[PBEsol on rescaled r2SCAN geometries] N1 Nb2 (P-31m), H_{i} migration (remark: not checked against measurements; reaching this path from the most stable site may cost more): diffusion barrier in the (001) plane without zero-point correction = 0.61 eV, diffusion barrier in the (001) plane with r2SCAN zero-point correction = 0.68 eV
[LAK on r2SCAN geometries] amorphous In-Ga-Zn-O (In:Ga:Zn = 1:2:1), In atom (bonded to 5 O; 3.50 Å from the defect) at an O vacancy holding one H (charge -1; as H on metal; the missing O was bonded to 3 In and 1 Ga; nearest metals Ga at 2.3 Å, In at 2.3 Å, In at 2.4 Å, In at 2.5 Å and Zn at 3.1 Å) (remark: such values missed their lab check, which had only other elements; a learned potential made the glass; it may ionize in a larger cell; metals trap two of the electrons, and in HSE06 such forms are almost never as stable as charge +1; includes a lasting rearrangement of the glass; the sign means little, as η is near 1): QCC C_Q for In-115 = 167 MHz
[DD-PBE0] interstitial O in amorphous In-Ga-Zn-O with an In:Ga:Zn atomic ratio of 10:1:1, peroxo species when q = 0, r(O–In) = 2.18, 2.26 Å and, for the partner atom, r(O′–In) = 2.16, 2.22 Å (remark: a learned potential made the glass; not checked against measurements, and a related check on crystals missed; a single hole may be bound too weakly; one site in one model): acceptor level (0/−) below Ec = 0.48 eV, double acceptor level (−/2−) below Ec = 1.12 eV, acceptor level (0/−) above Ev = 2.29 eV, double acceptor level (−/2−) above Ev = 1.65 eV
[r²SCAN] m-HfO2, (Mg_{Hf}–V_{O}) defect complex, -2 charge state, on the oxygen site with 4 hafnium neighbors between 2.14 and 2.25 Å (remark: the vacancy's electrons may be shared out unevenly): QTAIM charge of a single O atom 2.1 Å away from the defect centre = -1.40 e, QTAIM charge of a single O atom 2.2 Å away from the defect centre = -1.39 e, ⟨q_Bader⟩ over 2 O atoms at 2.3 Å from the defect centre = -1.33 e, QTAIM charge of a single Hf atom 2.6 Å away from the defect centre = 2.08 e, QTAIM charge of a single Hf atom 2.7 Å away from the defect centre = 2.35 e, QTAIM charge of a single O atom 2.9 Å away from the defect centre = -1.31 e
[LAK on r2SCAN geometries] amorphous In-Ga-O with In:Ga = 1:5, O vacancy (charge +1; the missing O was bonded to 3 Ga; nearest metals Ga at 1.8 Å, Ga at 1.8 Å, Ga at 2.1 Å, Ga at 3.6 Å and Ga at 3.7 Å) (remark: not checked against measurements; a learned potential made the glass; this form is never the stable one in HSE06): overall ESR hyperfine broadening from In, Ga and H nuclei (standard deviation σ) = 101.2 mT, residual In, Ga and H hyperfine-induced ESR width without the dominant nucleus (SD of the full spectrum about its centre) = 10.6 mT, normalized participation ratio of the spin density (~180-atom cell) = 0.034
[r²SCAN] O2 Zr1 (Pca21), Ga_{Zr} (remark: this charge state isn't settled): d_min(Ga–O), q = -3 = 2.12 Å, magnitude of the Ga displacement from its lattice site for defect charge -3 = 0.15 Å
[r²SCAN] melt-quenched amorphous InGaZnO4 (quench rate 270 K/ps), Zn atom (neighbours O at 1.88, 1.95 and 1.97 Å; nearest metal Ga at 2.98 Å; 1.95 Å from the defect) at an O vacancy (charge +1; the missing O was bonded to 2 In and 1 Zn; nearest metals Zn at 1.9 Å, In at 2.2 Å, In at 2.5 Å, Zn at 2.8 Å and Zn at 3.1 Å) (remark: not checked against measurements; a learned potential made the glass; the isotropic part lacks core polarization; this form is never the stable one in HSE06): isotropic HFCC of ⁶⁷Zn = 122 MHz, principal value of A(⁶⁷Zn) with the smallest magnitude = 115 MHz, intermediate-magnitude principal value of the ⁶⁷Zn hyperfine tensor = 116 MHz, principal ⁶⁷Zn HFCC (largest in magnitude) = 135 MHz
[PBE0-D3(BJ)/SMD//B3LYP-D4] Si–N scission by OH⁻(aq) at Si(OH)2-NH in cyclo-Si(OH)2NH(SiH2NH) (Si3N4 cluster model), 3 additional explicit water molecules, 1 M etchant, direct pathway without an adduct, not the lowest path found (remark: this method missed its lab check; ωB97M-V's Si-N barriers are far below those from measured etch rates): overall free-energy barrier ΔG‡ (25 °C, largest climb from the reactants or any earlier minimum) = 53.3 kJ mol⁻¹
[RPBE ΔSCF on r2SCAN+rVV10 geometries] Mo(110), with half a layer of O in threefold hollows (2×1), Si atom (in Cl4Si2; bonded to 2 Cl and Si, and to O of the surface; one of 2 alike) of reacted Si2Cl6 (split into Cl4Si2 (on O) and 2 × Cl (on Mo)), coverage 0.89 per nm² (remark: not checked against measurements; other products may be lower): binding-energy shift ΔEB of the Si 2p3/2 level from that of Si bound to 3 Cl and one Si in gaseous Si2Cl6 after addition of the adsorbate-free surface's work function φ = -1.61 eV
[rev-vdW-DF2] beta-PtI2 (P21/c): closest I-Pt contact = 2.619 Å
[scalar-relativistic PBE0] isolated neutral Cl–Nb diatomic system, most stable electronic state found, E = 0 for the dissociated atoms (remark: not checked against measurements): E_int at R = 2 Å = -3.559 eV
[LAK on r2SCAN geometries] amorphous In-Ga-O with In:Ga = 3:1, O atom (bonded to 4 In; 3.52 Å from the defect) at an O vacancy holding two H (charge 0; as two H on metals; the missing O was bonded to 3 In; nearest metals In at 1.9 Å, In at 2.1 Å, In at 2.1 Å, In at 3.7 Å and In at 3.7 Å) (remark: such values missed their lab check; a learned potential made the glass): C_Q (e²qQ/h) of ¹⁷O = 1.44 MHz
[r2SCAN+rVV10] wz-AlN with a cation-site Gd concentration of 8.33%, (0001) film, εxx = εyy = 0%, single SQS cell (Al44Gd4N48): calculated density = 3.933 g/cm^3, effective polar phonon frequency for E ⊥ c = 632 1/cm, effective frequency of polar phonons polarised along c = 567 1/cm
[HSE06 (partly with r2SCAN force constants) + T-matrix and Boltzmann transport] β-Ga2O3, N_{O}, 3-coordinated O site shared by two Ga tetrahedra, net charge -1, phonon–carrier scattering omitted, N_defect = 1×10^20 cm^-3 (remark: the same calculation in r2SCAN missed its lab check on dopants that give free carriers; the longest shear waves are probably too slow): average defect scattering rate of 1 THz phonons from mass contrast alone = 5.9e-05 ns⁻¹
[RPBE] N1 Ti1 (Fm-3m), fully relaxed (110)[001] shear deformation: shear stress based on instantaneous area at a shear strain γ of 21% = 34.7 GPa, shear stress based on instantaneous area at a shear strain γ of 24.5% = 40.5 GPa, shear stress based on instantaneous area at a shear strain γ of 28% = 45.9 GPa
[PBEsol ΔSCF on r2SCAN+rVV10 geometries] gaseous tetraethoxotitanium (Ti(OEt)4), C atom (bonded to 3 H and C; one of 4 alike), isolated molecule: C 1s binding energy (referenced to the vacuum level, calibrated to one measured line) = 290.41 eV, ΔBE(C 1s) vs. gas-phase CH4 (reference C bonded to 4 H) = -0.43 eV
[HSE06] beta-Si3N4 (P63/m), C_{i}, M_tot = 1 μ_B at q = +3, M_tot = 0 μ_B at q = +2, metastable state at q = +2 (remark: such barriers missed their lab check, and real ones can be far lower): Marcus electron-capture barrier, q = +3 = 2.07 eV, classical barrier for hole capture at charge state +2 (configuration-coordinate diagram) = 0.18 eV, Marcus-theory energy barrier to hole capture, initial charge +2 = 0.16 eV
[PBEsol on r2SCAN geometries] Cu on Ti's site in amorphous Ti42C17N41, mean over sites (remark: not checked against measurements; a learned potential made the glass; some hops end in hardly any well; sites were chosen for an easy hop of the host's atom): barrier to jump into a neighbouring Ti vacancy = 0.67 eV
[r2SCAN+rVV10] bare NiSi(010), in the setting Pnma, whose b is the shortest axis, Cl atom (in Cl3Ta; bonded to Ta) of reacted TaCl5 (split into Cl3Ta (on Ni and Si) and 2 × Cl (on Si)), coverage 0.89 per nm² (remark: the thin slab distorts; the surface is metastable, as it has a lower form; other products may be lower): Cl–Ta bond length = 2.28 Å, vertical distance above the highest heavy atom of the adsorbate-free surface = 3.5 Å
[ωB97M-V/C-PCM//B3LYP-D4 with no outer waters] the aqueous half-reaction [MoO2F3(H2O)]⁻ + H⁺ + e⁻ ⇌ [MoOF3(OH)(H2O)]⁻ (remark: the same calculation in ωB97M-V/SMD missed its lab check): standard half-cell reduction potential versus SHE = 0.34 V
[non-spin-polarized r2SCAN+rVV10//rev-vdW-DF2] the reaction CH2CNH* → CH2CN* + H* on TaSi2(10-12) (remark: the same calculation in rev-vdW-DF2 missed its lab check; these minima needn't be the lowest): forward barrier height from the neighboring reactant-side minimum to the saddle point = 1.333 eV, reverse barrier from the local minimum just after the transition state = 0.702 eV
[r²SCAN] amorphous In-Ga-Zn-O (In:Ga:Zn = 4:2:3), In atom (bonded to 6 O at 2.09 to 2.29 Å), quenched sample no. 5, free of defects (remark: such values missed their lab check, which had only other elements; a learned potential made the glass; the sign means little, as η is near 1): QCC C_Q for In-115 = 195 MHz, electric field gradient asymmetry parameter = 0.90
[HSE06] C_Se point defect in 1L Janus MoSSe (2H), free-standing: thermodynamically stable charge state with the Fermi level at mid-gap = 0.00 e, upper limit of the stable charge-state range = 0.00 e, lower end of the range of stable charges = -1 e
[ωB97X-D3(BJ)] ZnCl2 + HCOOH → Zn(HCOO)Cl + HCl TS (protolysis, gas phase), on the singlet potential energy surface: unsigned imaginary frequency νi = 118 1/cm, Hirshfeld partial charge summed over the first reactant's atoms = 0.19 e
[PBEsol ΔSCF on r2SCAN geometries] monoclinic HfO2(010) between W(110) electrodes with 5.6 more O per nm², Hf atom (bonded to 5 O at 2.02 to 2.13 Å and 1 N at 2.13 Å; bonded to the added N; 2.9 Å into the monoclinic HfO2(010) from the electrode's outer plane) at N on O's site (1.7 Å into the monoclinic HfO2(010) from the electrode's outer plane) in a stack (remark: atoms' shifts narrowly missed their lab check; one small model of the interface; without the defect, a final state screened by an electron from the metal, up to 1 eV under the poorly screened one; a final state screened by an electron from the metal, up to 1 eV under the poorly screened one; the frozen core made Hf's shifts 21% too large in test molecules): defect-induced shift in the Hf 4f binding energy of the same atom = -0.33 eV, contribution of initial-state effects to the hafnium 4f XPS shift compared with the same atom without the defect = -0.21 eV, core-hole screening contribution to the Hf 4f shift with respect to the same atom in the absence of the defect = -0.12 eV
[HSE06 ΔSCF on r2SCAN+rVV10 geometries] α-cristobalite SiO2(101) with 4.9 single silanols per nm², O atom (in Cl3H2HfO2Y; bonded to 2 H and Y) of the adsorbed product of the step Y-O-H* + HfCl4 → Y-O-HfCl3* + HCl (earlier: YCp3 binds at O-H and loses Cp as CpH, then H2O replaces the grafted group's Cp with OH, releasing CpH (twice)), coverage 0.61 per nm² (remark: its lab check passed, but had no case like this; one OH had gained or lost an atom beforehand, which the equation doesn't show; the product may have lower forms): O 1s core-level binding energy (CLBE, from the surface's pre-adsorption vacuum level, aligned to one measured peak) = 539.89 eV, ΔEB(O 1s) relative to the substrate line = 1.94 eV
[HSE06 on r2SCAN+rVV10 geometries] HfO2 (Pca2₁) doped with Ti at 3.12% of the cation sublattice, stress-free, one Hf31TiO64 SQS, homogeneous ferroelectric reversal, oxygen shifting across the cation planes via the Pbcm phase: theoretical VBM–CBM gap (at the transition state) = 4.77 eV
[r2SCAN + harmonic transition-state theory] a Ga dangling bond (backed by three N) near the interface of SiO2 on the polar faces of Al0.25Ga0.75N, 0.6 Å into the Al0.25Ga0.75N from interface 1, the metal face, (0001), of Al0.25Ga0.75N against SiO2, total charge +1, reaction: Ga-H + H on an anion → bare Ga + H2 (remark: one path at one site in one model; the reactants have a lower arrangement; only H's modes are counted, with one too many at the saddle; no tunnelling; not checked against measurements): factor by which the forward reaction is faster with hydrogen than with deuterium at 125 °C = 2.3, factor by which the forward reaction is faster with hydrogen than with deuterium at 400 °C = 1.5
[r2SCAN+rVV10] clean Ru(0001), reaction Zr(NMe2)4 → Zr(NMe2)3* + NMe2* (Zr(NMe2)4 = tetrakis(dimethylamido)zirconium), 1.01 nm² supercell (remark: this method missed its lab check on barriers; crowded by its periodic images): energy barrier with respect to the adsorbed state = 0.75 eV, ETS − E(separated reactants) = -3.35 eV
[HSE06 on r2SCAN geometries] amorphous In-Zn-O with In:Zn = 2:1, Zn atom (neighbours O at 1.96, 2.02, 2.02 and 2.20 Å; nearest metal Zn at 2.81 Å; 2.32 Å from the defect) at an O vacancy (charge +1; the missing O was bonded to 2 In and 2 Zn; nearest metals In at 1.8 Å, Zn at 2.3 Å, Zn at 2.6 Å, In at 2.6 Å and Zn at 3.3 Å) (remark: a learned potential made the glass; it may ionize in a larger cell; this form is never the stable one in HSE06): integrated s spin density within the atom's PAW sphere = 0.003 electrons, p spin population ρp inside the atom's PAW sphere = 0.017 electrons, local d spin magnetization in the PAW sphere = 0.022 electrons
[PBE0-D3(BJ)/SMD//B3LYP-D4] splitting of the silicon model compound Si(OH)3-SiH3 at the Si-Si bond by the HF2⁻ anion in water, 1 further explicit water, etchant at 1 mol/L, associative path (remark: this method missed its lab check; the change with temperature is unreliable; with so few waters the separated reactants lie too high, so the etchant seems too reactive): log₁₀(k_TST/s⁻¹) per bond (80 °C, [etchant] = 1 M) = 3.4
[HSE06] oxygen vacancy in TiN(001)/a-HfO2/TiN(001) stack with 5.2 extra O atoms per nm², interface 2, 2.1 Å from the electrode's outermost plane, site bonded to 2 Hf and 1 Ti, 8.6×10¹³ /cm² (remark: one site in one model; includes another atom's leaving its site; includes a wider rearrangement of the stack; not checked against measurements): E_f(EF,electrode) relative to molecular O2 = 4.49 eV, scavenging energy to move this site's O into the electrode (negative if favourable), on an inner site of the electrode's N, which is pushed towards the interface or into it = 5.16 eV, energy change on moving this site's O atom to the closer interface (negative if energetically favorable) = 3.00 eV